First-principles data

reaction Rh(acac)3* + H* → Rh(acac)2* + Hacac* on Rh(111), Hacac: acetylacetone (enol), acac: acetylacetonate by optB88-vdW//rev-vdW-DF2 (remark: the same calculation in rev-vdW-DF2 missed its lab check; only an estimate, as no saddle converged) → barrier height from the separately adsorbed reactants 1.56 eV
cubic boron phosphide, W substituting for B (WB), within the relaxation time approximation at 300 K, 1 × 10^20 defects per cm^3, each with charge +1 and 2 unpaired electrons, no scattering by free carriers by HSE06 (partly with r2SCAN force constants) + T-matrix and Boltzmann transport (remark: the same calculation in r2SCAN missed its lab check on dopants that give free carriers; leaves out scattering by the defect's spin or reorientation; from a small supercell, whose images affect the defect strongly) → cut-off frequency below which phonon modes account for 50% of the lattice heat conduction 6.1 THz, phonon MFP at 50% thermal conductivity accumulation 77 nm
one Li atom on free-standing monolayer h-BN with a single B vacancy, at 2% biaxial tension by HSE06+rVV10 on r2SCAN+rVV10 geometries (remark: the same calculation in r2SCAN+rVV10 missed its lab check) → −ΔE_ads at the most stable site, relative to the free atom 4.99 eV, penetration transition-state energy vs. free atom -3.61 eV, energy at the global minimum site vs. adatom on the pristine sheet -4.85 eV, relative energy of the pass-through transition state (zero: adatom on pristine sheet) -3.47 eV
bare TiN(100), reaction Ru(C6H6)(chd) → Ru(chd)* + C6H6* (Ru(C6H6)(chd) = (benzene)(1,3-cyclohexadiene)ruthenium) at a full inhibitor layer of bis(dimethylamino)dimethylsilane (bound by SiMe2(NMe2)2 → SiC4H12N* + C2H6N*; 1.1 per nm²), 1.78 nm² cell by rev-vdW-DF2//r2SCAN+rVV10 (remark: not checked against measurements; its electronic state is in doubt) → reaction energy before product desorption, relative to the separated reactants -0.16 eV
a stack of amorphous Al2O3 on bixbyite In2O3(001), interface 2 by DFT-HSE06 (remark: one small model of the interface; this method missed its lab check) → valence band offset (VBM of bixbyite In2O3 less that of amorphous Al2O3) -0.47 eV, conduction band offset (CBM of amorphous Al2O3 less that of bixbyite In2O3) 3.30 eV
amorphous In-Zn oxide (In:Zn = 1:3), nearest metal to an H on metal at an O vacancy holding one H (charge -1; with two electrons trapped on metals) by LAK ΔSCF on r2SCAN geometries (remark: not checked against measurements; a learned potential made the glass; without the cell's charged background, about 0.2 eV higher per unit of positive charge; most sites may ionize in a larger cell; some sites include a lasting rearrangement of the glass; most sites are probably less stable than at charge +1) → Zn 2p ⟨ΔE_b⟩ over 8 Zn sites (zero at the mean Zn binding energy of the film without defects) 0.07 eV, ΔE_B(Zn 2p) relative to the Zn average in the defect-free film (minimum of 8 Zn sites) -0.30 eV, shift in Zn 2p core-electron binding energy (ΔCEBE) from the Zn average of the film without defects, maximum of 8 zinc sites 0.58 eV
amorphous InGaZnO4 generated with a cooling rate of 3 K/ps, In atom (neighbours O at 2.04, 2.07, 2.11 and 2.11 Å; nearest metal Zn at 3.16 Å; 3.92 Å from the defect) at an O vacancy (charge +2; the missing O was bonded to 3 Ga; nearest metals Ga at 1.7 Å, Ga at 2.1 Å, Ga at 2.7 Å, Ga at 2.7 Å and In at 3.3 Å) by DFT-r2SCAN (remark: such values missed their lab check, which had only other elements; a learned potential made the glass; includes a lasting rearrangement of the glass) → ¹¹⁵In nuclear quadrupole coupling constant (C_Q) -217 MHz, η (EFG) 0.24
H at the [001] Σ13 (320) symmetric tilt grain boundary in fcc Cu, solute concentration at the boundary of 1 atom/0.69 nm² by DFT-PBEsol (remark: the same calculation in r2SCAN missed its lab check) → segregation energy at the most stable site, relative to an interstitial site in bulk Cu (negative = favorable segregation) -0.25 eV
Si(001)-2x1:H, reaction SnH4(g) + H* → SnH3* + H2(g) (exchange with a surface group; the two bonds swap partners) at a surface Ge atom next to Si, cell cross-section 2.36 nm² parallel to the surface by transition-state theory on HSE06-D3(BJ)//r2SCAN+rVV10 (remark: not checked against measurements) → log₁₀ of the first-order rate constant for reaction from the adsorbed state, in s⁻¹, at 800 °C 3.8
Ta on Zr's site beside an adatom of H in free-standing monolayer 1T-ZrS2 by DFT-HSE06 (remark: such sites, shapes and spins missed their lab check) → total magnetic moment (spin only) in charge state +2 0.0 μ_B, nearest-neighbor Ta–S distance in charge state +2 2.30 angstrom, Bader partial charge on the Ta atom, cell charge +2 2.28 e, nearest-neighbor H–S distance in charge state +2 1.34 angstrom, vertical height of H above the outermost atomic layer of the monolayer, charge state +2 1.26 angstrom, Bader partial charge on the H atom, cell charge +2 0.09 e
amorphous Si2N2O with 1.7 NH2, 3.4 OH and 3.4 NH per nm², SiHCl3 adsorbed, 1.18 nm² cell by HSE06-D3(BJ)//r2SCAN+rVV10 (remark: not checked against measurements; includes a surface proton's move; one patch of a glass that a learned potential made; the slab has a lower form) → adsorption energy for molecular (undissociated) adsorption, negative if favourable -0.67 eV
gas-phase reaction GaCl3(OH2) → GaCl3 + H2O by PBE0-D3(BJ) → R(Ga-O_LG) in the reactant, LG = leaving group 2.079 angstrom, sum of Wiberg-Mayer bond orders to the leaving ligand 0.32, compliance-based force constant of the bond that breaks 83 N/m, Bader charge of the leaving ligand in the reactant 0.08 e, D_e to unrelaxed fragments 101 kJ/mol
monoclinic hafnium oxide, Mo interstitial (Mo_{i}), charge +1, spin 1/2, about C1 symmetry, nucleus: O with 4 Hf at 2.15 to 2.40 Å and 1 Mo at 2.20 Å, 2.2 Å from the atom with the most spin by PBEsol on HSE06 geometries → ¹⁷O isotropic hyperfine coupling constant -1.65 MHz, oxygen-17 anisotropic hyperfine constant b, defined by A∥ = a + 2b -2.53 MHz, quadrupolar coupling constant χ of oxygen-17 -2.35 MHz, site spin magnetisation (Voronoi-cell integration) 0.023 electrons
Y5Si3C (P63/mcm), structure optimized with r2SCAN by r2SCAN + Boltzmann transport with a constant relaxation time (remark: this method missed its lab check on Hall coefficients for a constant mean free path; so anisotropic that a polycrystal's value can lie far from the mean) → ordinary Hall coefficient for B ∥ a and ω_cτ ≪ 1 at 295 K (R_H < 0 for electrons) 9.98 ×10⁻¹⁰ m³/C, ordinary weak-field Hall coefficient at 295 K with the field along the c axis (negative for electron-like carriers) -35.3 ×10⁻¹⁰ m³/C, orientationally averaged weak-field ordinary Hall coefficient at 295 K -5.13 ×10⁻¹⁰ m³/C
famatinite Cu3SbS4 (I-42m), r2SCAN structure by r2SCAN + Boltzmann transport with a constant mean free path (remark: this method missed its lab check; it has a gap, or nearly one, in some functional, so may be no metal; the mean Hall coefficient's sign depends on the scattering that is assumed; the bands' parts of the mean Hall coefficient nearly cancel, so unequal scattering could change even its sign) → ordinary Hall coefficient for B ∥ a and ω_cτ ≪ 1 at 295 K (R_H < 0 for electrons) 28.8 ×10⁻¹⁰ m³/C, ordinary weak-field Hall coefficient at 295 K with the field along the c axis (negative for electron-like carriers) -3.09 ×10⁻¹⁰ m³/C, orientationally averaged weak-field ordinary Hall coefficient at 295 K 18.2 ×10⁻¹⁰ m³/C
yttrium vanadium boride (YVB4) (Pbam), after r2SCAN structural relaxation, unit cell with c < a < b by r2SCAN + Boltzmann transport with a constant mean free path (remark: not checked against measurements) → Δρ_⊥/ρ_0 (orbital, averaged over three axes, Bλ = 100 T·nm) 3.5 %, Δρ_⊥/ρ_0 (orbital, averaged over three axes, Bλ = 1000 T·nm) 110 %, orbital LMR at B × MFP = 100 T nm (mean of three axes) 1.7 %, orbital LMR at B × MFP = 1000 T nm (mean of three axes) 26 %
cobalt aluminide (Pm-3m), diffusion of interstitial Cl, p(HCl) = p(H2) = 1 bar, assuming a dilute solution and no compound formation by PBEsol + harmonic transition-state theory on rescaled r2SCAN geometries and vibrations (remark: not checked against measurements; run without spin, though r2SCAN would give the crystal moments; the small cell strains the interstitial, raising its energy; the small cell strains the saddle, raising its energy) → common logarithm of the permeability coefficient in atoms per metre per second at 100 °C -90.5, common logarithm of the permeability coefficient in atoms per metre per second at 400 °C -42.5, common logarithm of the permeability coefficient in atoms per metre per second at 800 °C -20.2
gas-phase dissociative ionization e⁻ + GaMe(NHtBu) → Ga(NHtBu)⁺ + CH3 + 2 e⁻ by B2GP-PLYP-D3(BJ)//ωB97X-D3(BJ) (remark: not checked against measurements) → thermodynamic threshold energy at 0 K 8.78 eV
dangling bond on a Ge atom back-bonded to three O atoms near the interface between nitrided GeO2 and Ge(001), 5.1 Å into the a-GeO2 from interface 1 by DFT-HSE06 (remark: one site in one model; shallow levels aren't counted; the defect moves or rebonds away from this site) → stable charge state at the Ge VBM 1 e, most stable charge state for a Fermi level at the Ge conduction-band edge -1 e
gaseous Ru(allyl)Cl(CO)2⁻, doublet, anion of: (allyl)dicarbonylchlororuthenium by ωB97X-D3(BJ) → Hirshfeld spin population on the allyl ligand 0.11, spin population (Hirshfeld) of the chlorine atom 0.05, minimum Hirshfeld spin population on a single CO ligand 0.03, highest spin population of a single coordinated CO from Hirshfeld analysis 0.10
OH-terminated amorphous Al2O3 (7.2 OH nm⁻²), reaction O-H* + Mo(NtBu)2(NMe2)2 → O-Mo(NtBu)2(NMe2)* + HNMe2 (Mo(NtBu)2(NMe2)2 = bis(tert-butylimido)bis(dimethylamido)molybdenum) at a full inhibitor layer of (dimethylamino)trimethylsilane (bound by SiMe3(NMe2) + H* → SiC3H9* + C2H7N; 2.7 per nm²), less one molecule per cell,, 1.11 nm² periodic slab, gas held at 10 Pa by transition-state theory on r2SCAN+rVV10 (remark: not checked against measurements; crowded by its periodic images; from a constrained structure, not a true saddle; one patch of a glass that a learned potential made; the slab has a lower form; the true top may be higher; with estimated vibrations) → Arrhenius parameter E_a for the rate constant from the adsorbed state at 250 °C 0.74 eV, log10 of the prefactor of the reaction from the adsorbed state in s⁻¹ at 250 °C 10.2, decadic logarithm of the rate coefficient in s⁻¹ for reaction out of the adsorbed state at 250 °C 3.0
Al(C2H5)Cl(a) → AlCl(a) + C2H5(a), NiAl(110), Al/Ni termination by harmonic transition-state theory on RPBE//rev-vdW-DF2 → base-10 logarithm of the forward reaction rate constant in s⁻¹ at 200 °C 3.2, base-10 logarithm of the forward reaction rate constant in s⁻¹ at 300 °C 4.8, base-10 logarithm of the forward reaction rate constant in s⁻¹ at 400 °C 5.9, common logarithm of the rate constant of the back reaction in s⁻¹ per site, at 300 °C and unit coverages 9.2
reaction IF4⁺(g) → IF3⁺(g) + F(g) by ωB97M-V//ωB97X-D3(BJ) (remark: not checked against measurements) → energy change on dissociation at 0 K 3.24 eV
wurtzite GaN (P63mc), Co on Ga's site, in its lowest form at each charge by DD-r2SCAN (remark: not checked against measurements) → defect relaxation volume in charge state -1 at E_F = E_VBM 2.1 Å3, relaxation volume in charge state -1 with the Fermi level at the conduction band minimum -3.9 Å3, slope of defect formation energy vs. (001) biaxial tensile strain, charge state -1, Fermi level at VBM -16 meV/%, strain coefficient of the formation energy for uniaxial stress along [100], tension positive, charge state q = -1, E_F = VBM -5 meV/%